Calculated properties

crystal  symmetry  system  functional  bulk modulus [GPa]
SrLa2HfO6  R-3, No. 148  -  MACE-MPA-0+D3(BJ) (machine-learned potential)  94
ZnInAsS  R3m, No. 160  -  DFT-PBEsol  61
SrNiP6  C2/m, No. 12  -  PET-OMat-S (machine-learned potential)  45
TlAt  Fm-3m, No. 225  -  DFT-r2SCAN  16
Sr4Al5Sn  Amm2, No. 38  with the lattice vectors of Sr4Al5Ga  DFT-r2SCAN  42
ordered Sc0.6Ga0.4N  I-4m2, No. 119  -  DFT-PBEsol  160
WRu6Ti5  Cmmm, No. 65  -  PET-OMat-S (machine-learned potential)  218
La4BiAs2Te  P-1, No. 2  -  PET-OMat-S (machine-learned potential)  57